sodium palladium boride NaPd₃B (Pm3̄m), (100) surface by RPBE -> energy of hydrogen adsorption with the revised Perdew–Burke–Ernzerhof (RPBE) functional -0.17 eV
palladium indium arsenide Pd₅InAs (P4/mmm), (112) surface by RPBE -> energy of hydrogen adsorption with the revised Perdew–Burke–Ernzerhof (RPBE) functional -0.48 eV
zirconium silver antimonide Zr₅AgSb₃ (P6₃/mcm), (101̄0) surface by RPBE -> energy of hydrogen adsorption with the revised Perdew–Burke–Ernzerhof (RPBE) functional -1.03 eV
Mg₂Rh intermetallic (I4/mmm), (001) surface by RPBE -> energy of hydrogen adsorption with the revised Perdew–Burke–Ernzerhof (RPBE) functional -0.19 eV, energy of sulfur adsorption with the revised Perdew–Burke–Ernzerhof (RPBE) functional -1.71 eV, hydrogen adsorption energy minus sulfur adsorption energy calculated with the RPBE functional 1.52 eV
Mn₁₂Fe₁₇ intermetallic (I4̄3m), (110) surface by RPBE -> energy of hydrogen adsorption with the revised Perdew–Burke–Ernzerhof (RPBE) functional -0.594 eV
Ca₂AuGa₇ intermetallic (P4mm), (112) surface by RPBE (remark: relaxed again to a volume 8% larger than its try's) -> energy of hydrogen adsorption with the revised Perdew–Burke–Ernzerhof (RPBE) functional 0.07 eV
η-carbide-type Ti₄Cu₂O(111) surface by RPBE -> energy of hydrogen adsorption with the revised Perdew–Burke–Ernzerhof (RPBE) functional -0.99 eV
chalcopyrite Ga₀.₅Al₀.₅N by RPBE -> energy of hydrogen adsorption with the revised Perdew–Burke–Ernzerhof (RPBE) functional -0.15 eV
MnNi₆Al intermetallic (P4/mmm), (112) surface by RPBE -> energy of hydrogen adsorption with the revised Perdew–Burke–Ernzerhof (RPBE) functional -0.61 eV
niobium zinc gallium carbide Nb₄ZnGaC₂ (P6̄m2), (0001) surface by RPBE -> energy of hydrogen adsorption with the revised Perdew–Burke–Ernzerhof (RPBE) functional -1.05 eV
BaPtSn3 (I4mm) by RPBE -> energy of hydrogen adsorption with the revised Perdew–Burke–Ernzerhof (RPBE) functional 0.01 eV, H adsorption energy minus OH adsorption energy (RPBE) 0.28 eV
LaNiAsO(102) surface (P4/nmm), slab: large by RPBE -> energy of hydrogen adsorption with the revised Perdew–Burke–Ernzerhof (RPBE) functional 0.22 eV, energy of sulfur adsorption with the revised Perdew–Burke–Ernzerhof (RPBE) functional -0.637 eV, hydrogen adsorption energy minus sulfur adsorption energy calculated with the RPBE functional 0.85 eV
ZrCuSn intermetallic (Pnma), (010) surface, slab: large by RPBE -> energy of hydrogen adsorption with the revised Perdew–Burke–Ernzerhof (RPBE) functional -0.90 eV
Zr3O (R-3c), (0001) surface, slab: large by RPBE -> energy of hydrogen adsorption with the revised Perdew–Burke–Ernzerhof (RPBE) functional -1.05 eV
calcium bismuth selenide CaBi₂Se₄ (R3̄m), (0001) surface by RPBE -> energy of hydrogen adsorption with the revised Perdew–Burke–Ernzerhof (RPBE) functional 1.38 eV
Mn2Co3Al (P-3m1), (10-12) surface, slab: large by RPBE -> energy of hydrogen adsorption with the revised Perdew–Burke–Ernzerhof (RPBE) functional -0.73 eV, energy of chlorine adsorption with the revised Perdew–Burke–Ernzerhof (RPBE) functional -1.64 eV, hydrogen adsorption energy minus chlorine adsorption energy calculated with the RPBE functional 0.91 eV